DFT results

Calculations on an added Lu atom in Al₂Lu (space group #227) (having taken the site of one Al, which it pushed off) with PBEsol + dilute-defect thermodynamics (remark: not checked against measurements; may not be converged with the cell's size) yield a low-temperature effective formation energy at exact stoichiometry of 4.66 eV.